Formula & Case & Method & Remark & in-plane IR intensity per cell (x + y) [km/mol] \\
\hline
amorphous SiO2 surface carrying 4.1 × 10¹⁴ OH/cm² & band of the C-C stretch of CH3 bonded to C (mixed with the C-C stretch of CH2 bonded to C and Si; one mode per cell) at the reacting site before the step O-H* + O-Si(nPr)Cl2* → (O)2Si(nPr)Cl* + HCl (earlier: Si(nPr)Cl3 binds at O-H and loses Cl as HCl), 1.5 nm² surface cell & DFT (PBEsol) & not checked against measurements; one small patch, and a learned potential made the glass; rough, from few k-points & 30 \\